First-principles data

Formula	Space group	System	Functional	Distance from the C atom to its nearest neighbour, Se (charge +3) [Å]	Displacement of the C atom from the lattice site (charge +3) [Å]	Distance from the C atom to its nearest neighbour, Cd (charge 0) [Å]	Displacement of the C atom from the lattice site (charge 0) [Å]	Distance from the C atom to its nearest neighbour, Cd (charge -1) [Å]	Displacement of the C atom from the lattice site (charge -1) [Å]
wurtzite CdSe	P63mc	C on Se's site	r2SCAN+rVV10	1.76	0.44	2.25	0.05	2.19	0.05